Simulation summary

compound  case  functional  remark  E_ads − E_ads(clean surface), positive if weaker [eV]
CH3CHOH adsorbate on Ru(0001) predosed with 1.3 cod per square nanometre  1.59 nm² cell, cod: 1,5-cyclooctadiene  RPBE//rev-vdW-DF2  the same calculation in rev-vdW-DF2 missed its lab check on clean surfaces; the clean surface's cell may differ in width  0.25